Calculated properties

| Crystal | Space group | Case | Functional | Result |
|---|---|---|---|---|
| ZrSrTeO6 | #149 | - | r2SCAN meta-GGA | average electron effective mass 0.58 m₀ |
| W2ZnY2Pb2O12 | #148 | -0.5% biaxial strain in the (0001) plane | HSE06 hybrid DFT | computed smallest direct gap 3.821 eV |
| Al4Co4TaTi3 | #25 | -0.5% biaxial strain in the (001) plane | DFT (PBEsol) | electronic density of states near the Fermi level (within about 0.4 eV) 0.991 states/eV per atom; energy difference ΔE with respect to the unstrained lattice 0.382 meV/atom; average in-plane stress (tensile positive) -1.026 GPa |
| CoPtPd6Si8 | Pm | - | DFT (PBEsol) | mean distance d_avg of the 10 nearest atoms from the Pd site 2.637 angstrom |